Simulation summary

[r2SCAN meta-GGA] Al(SO4)F [P-1]: formation energy per atom = -2.38 eV per atom
[HSE06 hybrid DFT] orthorhombic Nb3CsO8 [No. 63]: net magnetization = 0.00 Bohr magnetons per atom
[r2SCAN meta-GGA] rhombohedral Al4Pt3Mg [No. 166]: bulk modulus B_0 = 138 GPa
[r2SCAN meta-GGA] rhombohedral Al2Sc2Si2C5 [No. 166]: formation energy per atom = -0.40 eV per atom
[r2SCAN meta-GGA] orthorhombic Zn21Pd5 [No. 42]: shear elastic modulus = 62 GPa, Young's modulus E = 159 GPa
[r2SCAN+rVV10] trigonal Ga6Se7 [No. 156]: average volume per atom = 24.2 Å³ per atom
[r2SCAN meta-GGA] orthorhombic ZnPd5 [No. 63]: theoretical E_g = 0.00 eV
[r2SCAN meta-GGA] CsSbSe2 [C2/c]: theoretical E_g = 2.07 eV
[r2SCAN meta-GGA] Ir9Zn5GaSi3 [P4mm]: net magnetization = 0.00 Bohr magnetons per atom
[r2SCAN meta-GGA] cubic MoTl4O5 [No. 198]: net magnetization = 0.00 Bohr magnetons per atom
[r2SCAN meta-GGA] monoclinic Al2MgCaLi2N4 [No. 7]: average volume per atom = 10.7 Å³ per atom
[r2SCAN meta-GGA] orthorhombic TlNiY(201) surface [No. 51], spin-paired calculation: vacuum work function = 3.54 eV
[r2SCAN meta-GGA] ZnBeSi2N4 [I-4], (101) surface (remark: may be polar): surface energy per unit area = 3.00 J/m²
[r2SCAN+rVV10] cubic La4Si3 [No. 220]: formation energy per atom = -0.76 eV per atom
[r2SCAN meta-GGA] orthorhombic Ba2YC2O6F3 [No. 60]: elongation of the equilibrium morphology = 1.2, Wulff shape flatness = 1, proportion of the equilibrium particle surface occupied by the dominant facet type = 35 %, mean surface energy of the equilibrium morphology = 0.60 J/m², 5 nm particle formation energy = -2.981 eV per atom, sphericity of the Wulff shape = 0.93
[r2SCAN meta-GGA] triclinic PdTa48Si15 [No. 1]: net magnetization = 0.00 Bohr magnetons per atom